Formula & Case & Functional & Remark & Result \\
\hline
Mo(110) (clean surface) & MoO2Cl2 adsorbed on a full inhibitor layer of iodoethane (bound by EtI → C2H5* + I*; 2.6 per nm²), less one molecule per cell,, 1.54 nm² supercell, gas pressure 10 Pa & transition-state theory on r2SCAN+rVV10 & not checked against measurements; with estimated vibrations & common logarithm of the fraction of sites occupied by the intact molecule at equilibrium at 400 °C, disregarding reactions 0.0 \\
Cu(111) (clean surface) & HfCl4 adsorbed on a full inhibitor layer of CF3C2H4SH (bound by CF3C2H4SH → C3H4SF3* + ½ H2; 6.1 per nm²), less one molecule per cell,, 1.48 nm² supercell, gas pressure 10 Pa & transition-state theory on optB88-vdW//r2SCAN+rVV10 & not checked against measurements; the reference layer relaxed to a lower form; with estimated vibrations & common logarithm of the fraction of sites occupied by the intact molecule at equilibrium at 250 °C, disregarding reactions -8.0 \\
amorphous HfO2 with 6.7 OH per nm² & trichloro(cyclopentadienyl)hafnium adsorbed on a full inhibitor layer of aniline (bound by aniline + OH* → C6H6N* + H2O; 4.2 per nm²), less one molecule per cell,, 1.19 nm² cell, gas at 10 Pa & transition-state theory on r2SCAN+rVV10 & not checked against measurements; one patch of a glass that a learned potential made; with estimated vibrations & common logarithm of the fraction of sites occupied by the intact molecule at equilibrium at 250 °C, disregarding reactions -7.2 \\
Ru(0001) (clean surface) & dimethylbis(methylcyclopentadienyl)hafnium adsorbed on a full inhibitor layer of butanethiol (bound by BuSH → C4H9S* + ½ H2; 5.7 per nm²), 1.57 nm² supercell, gas pressure 10 Pa & transition-state theory on r2SCAN+rVV10 & not checked against measurements; with estimated vibrations & common logarithm of the fraction of sites occupied by the intact molecule at equilibrium at 250 °C, disregarding reactions -9.6 \\
bare TiN(100) & MoO2Cl2 adsorbed on a full inhibitor layer of methanesulfonic acid (bound by MeSO3H → CH3SO3* + ½ H2; 5.6 per nm²), less one molecule per cell,, 1.78 nm² cell, gas at 10 Pa & transition-state theory on r2SCAN+rVV10 & not checked against measurements; its electronic state is in doubt; with estimated vibrations & common logarithm of the fraction of sites occupied by the intact molecule at equilibrium at 400 °C, disregarding reactions -1.4 \\
Si(110):H with one Si–H bond per top-layer atom & tricarbonyl(trimethylenemethane)ruthenium adsorbed, 1.25 nm² supercell, gas pressure 10 Pa & transition-state theory on rev-vdW-DF2//r2SCAN+rVV10 & not checked against measurements & common logarithm of the fraction of sites occupied by the intact molecule at equilibrium at 250 °C, disregarding reactions -10.3 \\
amorphous MoO₃ with an OH density of 4.1 nm⁻², as a model of native Mo oxide & H2 adsorbed on a full inhibitor layer of bis(dimethylamino)dimethylsilane (bound by SiMe2(NMe2)2 + H* → SiC4H12N* + C2H7N; 2.0 per nm²), 1.46 nm² supercell, gas pressure 10 Pa & transition-state theory on HSE06-D3(BJ)//r2SCAN+rVV10 & r2SCAN+rVV10 missed its lab check on layers' densities and losses; one patch of a glass that a learned potential made & common logarithm of the fraction of sites occupied by the intact molecule at equilibrium at 250 °C, disregarding reactions -7.4 \\
amorphous Si₃N₄ surface with 4.3 NH₂ nm⁻² and 4.3 NH nm⁻² & tricarbonyl(trimethylenemethane)ruthenium adsorbed on a full inhibitor layer of pinacolborane (bound by HBpin + H* → BC6H12O2* + H2; 1.7 per nm²), 1.16 nm² supercell, gas pressure 10 Pa & transition-state theory on HSE06-D3(BJ)//r2SCAN+rVV10 & not checked against measurements; one patch of a glass that a learned potential made; the slab has a lower form; with estimated vibrations & common logarithm of the fraction of sites occupied by the intact molecule at equilibrium at 250 °C, disregarding reactions -9.0 \\
amorphous SiO₂ with 4.1 OH/nm² & HfCl4 adsorbed on a full inhibitor layer of (dimethylamino)dimethyl(3,3,3-trifluoropropyl)silane (bound by SiMe2(C2H4CF3)(NMe2) + H* → SiC5H10F3* + C2H7N; 2.1 per nm²), less one molecule per cell,, 1.45 nm² supercell, gas pressure 10 Pa & transition-state theory on ωB97M-V//r2SCAN+rVV10 & not checked against measurements; one patch of a glass that a learned potential made; the slab has a lower form; with estimated vibrations & common logarithm of the fraction of sites occupied by the intact molecule at equilibrium at 250 °C, disregarding reactions -3.8 \\
W(110) (clean surface) & dimethylbis(methylcyclopentadienyl)hafnium adsorbed on a full inhibitor layer of (dimethylamino)trimethylsilane (bound by SiMe3(NMe2) → SiC5H14N* + ½ H2; 2.0 per nm²), less one molecule per cell,, 1.48 nm² supercell, gas pressure 10 Pa & transition-state theory on r2SCAN+rVV10 & not checked against measurements; with estimated vibrations & common logarithm of the fraction of sites occupied by the intact molecule at equilibrium at 250 °C, disregarding reactions 0.0 \\
amorphous Al₂O₃ with 7.2 OH/nm² & Mo(CO)6 adsorbed on a full inhibitor layer of trimethoxy(phenyl)silane (bound by SiPh(OMe)3 + H* → SiC8H11O2* + CH4O; 1.8 per nm²), 1.11 nm² supercell, gas pressure 10 Pa & transition-state theory on optB88-vdW//r2SCAN+rVV10 & not checked against measurements; one patch of a glass that a learned potential made; the slab has a lower form; with estimated vibrations & common logarithm of the fraction of sites occupied by the intact molecule at equilibrium at 250 °C, disregarding reactions -5.9 \\
Co native oxide surface model: wurtzite CoO(0001), 5.7 OH/nm², all bridging & MoO2Cl2 adsorbed on a full inhibitor layer of butylphosphonic acid (bound by BuPO3H2 → PC4H10O3* + H*; 2.8 per nm²), 1.40 nm² supercell, gas pressure 10 Pa & transition-state theory on optB88-vdW//r2SCAN+rVV10 & not checked against measurements; this method nearly closes the oxide's gap; with estimated vibrations & common logarithm of the fraction of sites occupied by the intact molecule at equilibrium at 400 °C, disregarding reactions -5.4 \\